Sc$_{2}$IrCo intermetallic (Fm$\bar{3}$m, #225) / BEEF-vdW / average DOS within approximately ±0.2 eV of the Fermi level 0.341 states/eV per atom / average Fermi velocity 5.349 10⁵ m/s / spin polarization near E$_{F}$ 31.21 % / maximum site-projected spin moment 0.762 μB
Ta$_{2}$W$_{5}$ intermetallic (R$\bar{3}$m, #166), (0001)-oriented surface, 6.4 Å film / GGA-PBEsol / average DOS within approximately ±0.2 eV of the Fermi level 1.031 states/eV per atom